Computed values

4H-SiC (space group P63mc), cobalt atom occupying a carbon lattice site (Co(C)), 4H, [Co_C(k)] = 1×10²⁰ cm⁻³, q = -1, Co atom relaxed off-site, akin to an interstitial–vacancy complex, electron–phonon scattering not included
functional: PBEsol (partly with r2SCAN force constants) + T-matrix and Boltzmann transport
remark: the same calculation in r2SCAN missed its lab check on dopants that give free carriers; the defect's scattering is probably a little low; from a small supercell, whose images affect the defect strongly
mean phonon-defect scattering rate (2 THz): 1.4 ns⁻¹
mean phonon-defect scattering rate (3 THz): 11 ns⁻¹
mean phonon-defect scattering rate (4 THz): 97 ns⁻¹
mean phonon-defect scattering rate (6 THz): 250 ns⁻¹
mean phonon-defect scattering rate (8 THz): 170 ns⁻¹
mean phonon-defect scattering rate (12 THz): 180 ns⁻¹